{"compound": "Hf-substituted perovskite BaTiO3 (6 Hf on Ti sites per 8 formula units)", "system": "one quasi-random cell, stress-free, space group Pmc21, pseudocubic axes a ≤ b ≤ c", "method": "DFT-LDA", "remark": "the same calculation in r2SCAN+rVV10 missed its lab check; the cell is polar, so this may be a frozen ferroelectric's response; its symmetry isn't settled", "soft-mode frequency ω_s in the a direction [cm-1]": 89, "soft-mode frequency (E ∥ b) [cm-1]": 97, "ω_soft (E ∥ c) [cm-1]": 117, "soft-mode fraction of the ionic dielectric tensor component ε_ion,aa": 0.11, "soft-mode dielectric strength normalised to the sum over all polar phonons (E ∥ b)": 0.17, "soft-mode fraction of the ionic dielectric constant along c": 0.27}
{"compound": "clean Si(001)-2×1", "system": "band of the rock of GeH3 bonded to Si (mixed with the motion of the slab's own bonds; 2 modes per cell) at the reacting site after the step GeH4(g) → GeH3* + H* (at the two atoms of one dimer (bare Si and bare Si)), 2.4 nm² cell", "method": "r2SCAN+rVV10", "remark": "the product may have lower forms", "contribution of the assigned motion to the band [%]": 78}
{"compound": "reaction Ru(acac)2(CO)2(g) + SiH3CH3(g) → RuSi(s) + 7/5 CH2CCCCH2(g) + 6 CO(g) + 36/5 H2(g)", "system": "acac: acetylacetonate", "method": "rev-vdW-DF2", "remark": "this method missed its lab check, putting depositions too far uphill", "reaction energy from total electronic energies [eV]": 13.27, "reaction free energy at 200 °C with each gas at 1 bar [eV]": 2.96, "reaction free energy at 300 °C with each gas at 1 bar [eV]": 1.19, "reaction free energy at 400 °C with each gas at 1 bar [eV]": -0.59}
{"compound": "intermediate in the gas-phase ligand-exchange reaction MoI4 + AlCl3 → MoClI3 + AlCl2I", "system": "triplet electronic state, with both the bonds the reaction breaks and those it forms", "method": "PW6B95-D3(BJ)//ωB97X-D3(BJ)", "remark": "not checked against measurements", "enthalpy relative to the separated reactants at 298 K [kJ mol⁻¹]": -75.0}
{"compound": "substitutional defect H_Se in an unsupported InSe sheet one monolayer thick", "method": "HSE", "remark": "such sites, shapes and spins missed their lab check", "total magnetic moment (spin only) in charge state -1 [μB]": 0.0, "d(H–In) to the nearest neighbour at q = -1 [Å]": 1.77, "Bader (QTAIM) charge of the H atom, q = -1 [e]": -0.41}
{"compound": "In_Al substitutional defect at the 180° DW on (10-10) in wz-AlN", "system": "IDB* (zigzag) domain wall, total defect charge q = 0, one per 185 Å² of wall area", "method": "LDA on r2SCAN+rVV10 geometries", "remark": "not checked against measurements", "defect–wall interaction energy, with attraction counted as positive [eV]": 0.005, "magnitude of the defect energy difference between the two domains [eV]": 0.000}
{"compound": "amorphous multicomponent oxide with In, Ga and Zn cations in a mole ratio of 2:1:3", "system": "Ga atom (bonded to 4 O; 3.61 Å from the defect) at an O vacancy holding two H (charge 0; as two H on metals; the missing O was bonded to 1 In and 2 Zn; nearest metals Zn at 2.2 Å, In at 2.2 Å, Zn at 2.4 Å, In at 2.9 Å and Zn at 3.2 Å)", "method": "HSE06 on r2SCAN geometries", "remark": "such values missed their lab check; a learned potential made the glass", "nuclear quadrupole coupling constant C_Q of ⁷¹Ga [MHz]": 13.8}
{"compound": "isolated Ga⁰–Zr⁰ atom pair", "system": "lowest-lying state found, classical elastic scattering, repulsive part of the interaction, Ga initially at rest, vs. Zr lab kinetic energy", "method": "scalar-relativistic r2SCAN", "remark": "not checked against measurements", "S_n(E = 231 eV) [eV Å²]": 483, "S_n(E = 693 eV) [eV Å²]": 886, "S_n(E = 2308 eV) [eV Å²]": 1610, "S_n(E = 6925 eV) [eV Å²]": 2590}
{"compound": "amorphous indium-zinc oxide (1:2 In:Zn)", "system": "metal atom (of those within 4 Å) whose 1s level changes most at an O vacancy (charge +2)", "method": "LAK on r2SCAN geometries", "remark": "such values missed their lab check; a learned potential made the glass; some sites include a lasting rearrangement of the glass", "mean absolute ⁶⁷Zn quadrupolar coupling constant C_Q over 4 sites where that atom is Zn [MHz]": 54.0, "⁶⁷Zn NMR quadrupolar coupling magnitude abs(C_Q), lowest of 4 Zn sites [MHz]": 48.9, "maximum magnitude of the ⁶⁷Zn quadrupolar coupling constant C_Q over 4 sites where that atom is Zn [MHz]": 56.4, "standard deviation (1σ) of the magnitude of the ⁶⁷Zn quadrupolar coupling constant C_Q over 4 Zn sites [MHz]": 3.5}
{"compound": "InGaZnO4 (amorphous, quench rate = 270 K/ps)", "system": "O atom (bonded to 2 In and 1 Ga; 2.49 Å from the defect) at an O vacancy (charge +2; the missing O was bonded to 2 In and 2 Zn; nearest metals In at 2.2 Å, In at 2.4 Å, Zn at 2.7 Å, Zn at 2.9 Å and Zn at 3.1 Å)", "method": "r²SCAN", "remark": "not checked against measurements; a learned potential made the glass; without the cell's charged background, about 0.2 eV higher per unit of positive charge; with the core hole its sign may differ", "initial-state oxygen 1s core-electron binding energy minus its mean value in the film without defects [eV]": 0.36, "O 1s binding energy shift in the initial-state approximation, relative to the same atom without the defect [eV]": 0.14}
{"compound": "4H-SiC", "space_group": "P63mc, No. 186", "system": "complex of a fluorine dopant on a carbon site and a silicon vacancy, 4H polytype, charge +1, spin 1, on the hexagonal site of Si and the quasi-cubic site of C, about Cs symmetry, nucleus: Si with 4 C at 1.82 to 1.90 Å, 1.82 Å from the atom with the most spin", "method": "r2SCAN on HSE06 geometries", "net unpaired spin inside the atomic Voronoi polyhedron [electrons]": 0.012}
{"compound": "cubic (zinc blende) Al0.75Sc0.25N with 18.8 cation% substitutional Be and compensating N vacancies (6.25% of N sites)", "system": "zero stress, one Al27Sc12Be9N45 special quasirandom structure (SQS)", "method": "DFT-LDA", "remark": "the same calculation in HSE06 missed its lab check", "calculated VBM–CBM gap (counting any defect levels) [eV]": 1.49}
{"compound": "[PbCl(H2O)3]⁺(aq) = [PbCl(OH)(H2O)2](aq) + H⁺(aq)", "method": "DLPNO-CCSD(T)/CBS//B3LYP-D4 plus ωB97M-V/SMD solvation with no outer waters and a literature proton hydration energy", "remark": "the same calculation in ωB97M-V/SMD missed its lab check; the method's mean absolute error on like measurements is 4.4 log units", "−log₁₀ K_a (T = 25 °C)": 8.6}
{"compound": "Ru", "space_group": "P63/mmc, No. 194", "system": "silver substitutional", "method": "r²SCAN", "remark": "not checked against measurements", "dissolution energy of Ag, referenced to bulk Ag [eV]": 2.00}
{"compound": "tricarbonyl(1,3-cyclohexadiene)ruthenium adsorbed on bare W(110)", "system": "adsorbed as the whole molecule, 0.88 per square nanometre", "method": "r2SCAN+rVV10", "remark": "at best metastable, as a reacted form is lower in r2SCAN+rVV10", "surface distortion energy [eV]": 0.76, "distortion energy of the adsorbate, E_dist,ads [eV]": 5.38, "interaction energy (E_int) of the distorted fragments, adsorbate and surface [eV]": -11.91, "dispersion component of the adsorption energy from the nonlocal correlation functional [eV]": -1.14}
{"compound": "AlMe3 adsorbed on bare bixbyite Y2O3(111)", "system": "adsorbed as the whole molecule, 0.52 per square nanometre", "method": "r2SCAN+rVV10", "Q_Bader(adsorbate), net [e]": 0.01, "vacuum energy level shift on adsorption [eV]": 0.26}